Simulation summary

Formula & Space group & System & Theory & Remark & Result \\
\hline
GaIn$_{6}$YN$_{8}$ & P$\bar{4}$2m & In-site Pb (site 3 of 3), 1/12 substitution & DFT-PBEsol & - & substitution energy 1.60 eV \\
Cu$_{3}$Si$_{2}$ & R$\bar{3}$m & - & HISS & - & theoretical electronic band gap 0.00 eV \\
SnAlMg$_{4}$ & P4/mmm & (101) surface, 7.7 Å thick & vdW-DF-C09 & doubtful: it includes the strain energy of another functional's geometry & surface energy σ 0.67 J/m² \\
LaSeO3F & P21/m & (010) surface, 14.7 Å film & DFT-PBEsol & doubtful: the cells may differ in a second way, such as a distortion that only some of them made, so their differences needn't come from the stated change & surface energy σ 0.36 J/m² \\